| crystal | symmetry | functional | result |
|---|---|---|---|
| Na₂Sr₆Rh | Fm-3m, no. 225 | DFT-r2SCAN | volume 47.3 Å³ per atom |
| SrMg₂RuGa | P4/mmm, no. 123 | DFT-r2SCAN | unscreened plasma energy of free electrons 4.02 eV; least unscreened plasma energy over polarisations 3.74 eV; lowest plasmon 11.52 eV; interband onset 0.38 eV; sunlight absorbed by an opaque piece 59 %; daylight through a 10 nm film 39 % |
| SrZnSn(PO4)2 | P-1 | DFT-r2SCAN | elastic constant (C45) -4.4 GPa; elastic constant (C46) -3.0 GPa; elastic constant (C56) 8.7 GPa |
| ordered Hf₀.₅Ti₀.₅Ru | P4/mmm, no. 123 | DFT-r2SCAN | interband ε2 (3 eV) 28; interband ε2 (5 eV) 15 |
| LaErS₃ | Pnma, no. 62 | DFT-r2SCAN | mean electron mass 0.48 electron masses |
| Ba₂CaAl₂Ge₂ | Immm, no. 71 | DFT-r2SCAN | elastic constant (C11) 102 GPa; elastic constant (C12) 14.8 GPa; elastic constant (C13) 18.5 GPa; elastic constant (C22) 59.7 GPa; elastic constant (C23) 19.4 GPa; elastic constant (C33) 62.9 GPa |
| MnFeN₂ | I-42d, no. 122 | DFT-r2SCAN | net moment 0.25 μB per atom |
| Y₃ScIn₂ | Cmmm, no. 65 | DFT-r2SCAN | electrons per atom (filled shells, Y 4d) 2.1; band centre from the Fermi level (filled shells, Y 4d) -1.38 eV; electrons per atom (filled shells, Sc 3d) 1.6; band centre from the Fermi level (filled shells, Sc 3d) -0.90 eV; electrons per atom (filled shells, In 5s) 1.2; band centre from the Fermi level (filled shells, In 5s) -5.60 eV |
| Ti₃Ta₂Nb₇ | Immm, no. 71 | DFT-r2SCAN | volume 17.8 Å³ per atom |
| LaRhPN | P4/nmm, no. 129 | DFT-r2SCAN | electrons per atom (filled shells, La 5d) 1.8; band centre from the Fermi level (filled shells, La 5d) -3.64 eV; electrons per atom (filled shells, La 4f) 0.2; band centre from the Fermi level (filled shells, La 4f) -2.70 eV; electrons per atom (filled shells, Rh 4d) 8.3; band centre from the Fermi level (filled shells, Rh 4d) -3.93 eV |
| SrMg3Al2 | C2/m | DFT-r2SCAN | shear modulus 23.7 GPa; Young's modulus 59.0 GPa; Poisson ratio 0.25; density 2.32 g/cm³; hydrostatic bulk modulus 38.6 GPa; universal anisotropy index 0.88 |
| BaYFe₄O₇ | P2₁, no. 4 | r²SCAN+U | elastic constant (C46) -2.8 GPa |